r2SCAN predicts that Ba4HfTi3O12 (space group R3m) has a mass per unit volume of 6.58 g/cm3, an energy relative to the most stable decomposition products of 2 meV atom⁻¹ and an E$_{coh}$ of 6.60 eV/atom. r2SCAN gives AsB$_{2}$P (space group P-4m2) a mass per unit volume of 4.19 g/cm3, an energy relative to the most stable decomposition products of 31 meV atom⁻¹ and an E$_{coh}$ of 4.92 eV/atom.